formula, system, functional, remark, quadrupole coupling C_Q of ⁷¹Ga [MHz]
amorphous InGaZnO4 with a low mass density of 5.24 g cm⁻³, "Ga atom (bonded to 4 O; 2.72 Å from the defect) at interstitial H (charge -1; as H on metal; nearest metals In at 1.7 Å, Ga at 2.7 Å, Zn at 3.0 Å, Zn at 3.3 Å and Ga at 3.5 Å)", HSE06 on r2SCAN geometries, such values missed their lab check; a learned potential made the glass; usually not the lowest form at this charge, 15.4